Formula & Symmetry & experimental value & Method & Remark & Result \\
\hline
trigonal NbSn$_3$S$_8$ (niobium tin sulfide) & No. 164 & - & vdW-DF-C09 & - & elastic tensor component C$_{44}$ 14.73 GPa; Voigt-Reuss-Hill Poisson ratio ν$_{VRH}$ 0.268 \\
rhombohedral In$_2$SSe & No. 160 & - & SevenNet-l3i5+D3(BJ) (machine-learned potential) & - & elastic tensor component C$_{44}$ 6.57 GPa \\
Hf3ZrN4 & R-3m & - & PET-MAD-S 1.6 (machine-learned potential) & - & elastic tensor component C$_{44}$ 176.2 GPa; Voigt-Reuss-Hill Poisson ratio ν$_{VRH}$ 0.255; longitudinal wave velocity of the polycrystalline aggregate 5.736 km s⁻¹; polycrystalline transverse sound velocity 3.292 km s⁻¹; θ$_D$ from the mean sound velocity 478.6 K \\
InAl2PAs2 & I-4m2 & - & PET-MAD-S 1.6 (machine-learned potential) & - & elastic tensor component C$_{44}$ 48.71 GPa; Voigt-Reuss-Hill Poisson ratio ν$_{VRH}$ 0.265; empirical-model Hv 5.619 GPa; longitudinal wave velocity of the polycrystalline aggregate 5.349 km s⁻¹; polycrystalline transverse sound velocity 3.024 km s⁻¹; θ$_D$ from the mean sound velocity 348.2 K \\
MgSiO3 & R32 & MgSiO3 (enstatite, Pbca): Poisson's ratio 0.22, Debye temperature 731 K (298 K, from elastic constants, from room-temperature elastic moduli); MgSiO3 (perovskite, Pnma): longitudinal speed of sound 11.1 km/s (298 K), transverse speed of sound 6.69 km/s (298 K, isotropic average) & rigid-ion Morse (force field) & - & elastic tensor component C$_{44}$ 46.14 GPa; max. Γ phonon freq. (computed cell) 914.4 cm-1; Voigt-Reuss-Hill Poisson ratio ν$_{VRH}$ 0.343; longitudinal wave velocity of the polycrystalline aggregate 9.272 km s⁻¹; polycrystalline transverse sound velocity 4.532 km s⁻¹; θ$_D$ from the mean sound velocity 725.8 K \\
In5P3AsSb & R3m & - & GGA-PBE & - & elastic tensor component C$_{44}$ 22.91 GPa \\
rhombohedral Cd$_5$SSe$_2$Te$_2$ & No. 160 & - & PET-OMAD-S+D3(BJ) (machine-learned potential) & - & elastic tensor component C$_{44}$ 10.52 GPa; Voigt-Reuss-Hill Poisson ratio ν$_{VRH}$ 0.382; longitudinal wave velocity of the polycrystalline aggregate 3.459 km s⁻¹; polycrystalline transverse sound velocity 1.513 km s⁻¹; θ$_D$ from the mean sound velocity 166.1 K \\
cubic BaFeO$_3$ (barium iron oxide) & No. 221 & - & r²SCAN & - & elastic tensor component C$_{44}$ 123.8 GPa; highest spin moment of any atom 3.293 Bohr magnetons; Voigt-Reuss-Hill Poisson ratio ν$_{VRH}$ 0.245; longitudinal wave velocity of the polycrystalline aggregate 6.676 km s⁻¹; polycrystalline transverse sound velocity 3.881 km s⁻¹; θ$_D$ from the mean sound velocity 556.5 K \\
rhombohedral In$_2$Ga$_2$AlP$_5$ (indium gallium aluminum phosphide) & No. 160 & - & PET-OMat-S+D3(BJ) (machine-learned potential) & - & elastic tensor component C$_{44}$ 33.90 GPa; Voigt-Reuss-Hill Poisson ratio ν$_{VRH}$ 0.277; empirical-model Hv 5.908 GPa; longitudinal wave velocity of the polycrystalline aggregate 5.553 km s⁻¹; polycrystalline transverse sound velocity 3.086 km s⁻¹; θ$_D$ from the mean sound velocity 363.7 K \\
trigonal InGaSb$_2$ (indium gallium antimonide) & No. 156 & - & GGA-PBEsol & doubtful & elastic tensor component C$_{44}$ 19.98 GPa; Voigt-Reuss-Hill Poisson ratio ν$_{VRH}$ 0.286; empirical-model Hv 3.494 GPa; longitudinal wave velocity of the polycrystalline aggregate 3.700 km s⁻¹; polycrystalline transverse sound velocity 2.024 km s⁻¹; θ$_D$ from the mean sound velocity 212.8 K \\
orthorhombic Li$_2$PdH$_2$ (lithium palladium hydride) & No. 69 & - & GGA-PBE & doubtful: it relaxed to a cell whose proportions differ from the given one's by over 8% & elastic tensor component C$_{44}$ 32.51 GPa; Voigt-Reuss-Hill Poisson ratio ν$_{VRH}$ 0.230; longitudinal wave velocity of the polycrystalline aggregate 4.598 km s⁻¹; polycrystalline transverse sound velocity 2.722 km s⁻¹; θ$_D$ from the mean sound velocity 417.2 K \\
trigonal intermetallic CoPtCu & No. 156 & - & MACE-MPA-0 (machine-learned potential) & - & elastic tensor component C$_{44}$ 58.55 GPa; Voigt-Reuss-Hill Poisson ratio ν$_{VRH}$ 0.324; longitudinal wave velocity of the polycrystalline aggregate 4.610 km s⁻¹; polycrystalline transverse sound velocity 2.353 km s⁻¹; θ$_D$ from the mean sound velocity 331.7 K \\
trigonal InGaAlAs$_3$ (indium gallium aluminum arsenide) & No. 156 & - & SevenNet-0 (machine-learned potential) & - & elastic tensor component C$_{44}$ 18.66 GPa \\
Zn2HfSnO6 & R3 & - & GGA-PBEsol & - & elastic tensor component C$_{44}$ 76.53 GPa; Voigt-Reuss-Hill Poisson ratio ν$_{VRH}$ 0.313; longitudinal wave velocity of the polycrystalline aggregate 6.157 km s⁻¹; polycrystalline transverse sound velocity 3.211 km s⁻¹; θ$_D$ from the mean sound velocity 475.5 K \\
InSbSe3 & R3m & - & PET-MAD-S 1.6+D3(BJ) (machine-learned potential) & - & elastic tensor component C$_{44}$ 11.20 GPa; Voigt-Reuss-Hill Poisson ratio ν$_{VRH}$ 0.340 \\
tetragonal RuCoSi$_2$ (ruthenium cobalt silicide) & No. 123 & - & MACE-MPA-0 (machine-learned potential) & - & elastic tensor component C$_{44}$ 77.99 GPa \\
tetragonal intermetallic MoCrAl & No. 107 & - & SevenNet-l3i5 (machine-learned potential) & - & elastic tensor component C$_{44}$ 74.94 GPa; Voigt-Reuss-Hill Poisson ratio ν$_{VRH}$ 0.347; longitudinal wave velocity of the polycrystalline aggregate 5.979 km s⁻¹; polycrystalline transverse sound velocity 2.890 km s⁻¹; θ$_D$ from the mean sound velocity 401.7 K \\
InGaAsBi & R3m & - & PET-OMat-S (machine-learned potential) & - & elastic tensor component C$_{44}$ 19.74 GPa; Voigt-Reuss-Hill Poisson ratio ν$_{VRH}$ 0.266; longitudinal wave velocity of the polycrystalline aggregate 3.391 km s⁻¹; polycrystalline transverse sound velocity 1.915 km s⁻¹; θ$_D$ from the mean sound velocity 200.7 K \\
tetragonal SZO & No. 127 & SrZrO3 (Pnma): Poisson's ratio 0.25 & MACE-MPA-0+D3(BJ) (machine-learned potential) & - & elastic tensor component C$_{44}$ 86.19 GPa; Voigt-Reuss-Hill Poisson ratio ν$_{VRH}$ 0.250; longitudinal wave velocity of the polycrystalline aggregate 7.120 km s⁻¹; polycrystalline transverse sound velocity 4.110 km s⁻¹; θ$_D$ from the mean sound velocity 561.4 K \\
MgHg3S4 & P3m1 & - & MACE-MPA-0 (machine-learned potential) & - & elastic tensor component C$_{44}$ 12.05 GPa; max. Γ phonon freq. (computed cell) 308.1 cm-1; Voigt-Reuss-Hill Poisson ratio ν$_{VRH}$ 0.364; longitudinal wave velocity of the polycrystalline aggregate 3.364 km s⁻¹; polycrystalline transverse sound velocity 1.554 km s⁻¹; θ$_D$ from the mean sound velocity 175.8 K \\
MnFe2Ni2 & I4mm & - & MEAM (force field) & - & elastic tensor component C$_{44}$ 77.31 GPa \\
InGa2Sb3 & I-4m2 & - & GGA-PBEsol & - & elastic tensor component C$_{44}$ 32.78 GPa; Voigt-Reuss-Hill Poisson ratio ν$_{VRH}$ 0.272; empirical-model Hv 3.903 GPa; longitudinal wave velocity of the polycrystalline aggregate 3.836 km s⁻¹; polycrystalline transverse sound velocity 2.146 km s⁻¹; θ$_D$ from the mean sound velocity 227.5 K \\
trigonal AgAsClIn & No. 156 & - & MACE-MPA-0 (machine-learned potential) & - & elastic tensor component C$_{44}$ 7.09 GPa; Voigt-Reuss-Hill Poisson ratio ν$_{VRH}$ 0.364 \\
Li2CdSiGe2 & R3m & - & PET-OMat-S (machine-learned potential) & - & elastic tensor component C$_{44}$ 24.41 GPa; Voigt-Reuss-Hill Poisson ratio ν$_{VRH}$ 0.289; longitudinal wave velocity of the polycrystalline aggregate 4.230 km s⁻¹; polycrystalline transverse sound velocity 2.306 km s⁻¹; θ$_D$ from the mean sound velocity 285.1 K \\